Within DFT (PBEsol), a Ru_Co center in cobalt monosilicide (P213) (remark: not checked against measurements) is found to have a formation energy above that of the most favorable Ru site, at the Co-rich extreme where the formation energy of a native defect falls to zero of 0.00 eV, a formation energy above that of the most favorable Ru site, at the Si-rich extreme where the formation energy of a native defect falls to zero of 0.00 eV and a formation energy relative to the most stable Ru site, at the midpoint of the chemical potential range of 0.00 eV.

A Fe_Ga center in gallium mononitride (charge 0, spin 5/2, about C3v symmetry, nucleus: N with 3 Ga at 1.94 to 1.95 Å and 1 Fe at 1.96 Å, 1.96 Å from the atom with the most spin, mean of 3 alike) was studied in r2SCAN on HSE06 geometries, where its CQ(¹⁴N) equals -0.76 MHz and its site spin magnetisation (Voronoi-cell integration) equals 0.185 electrons.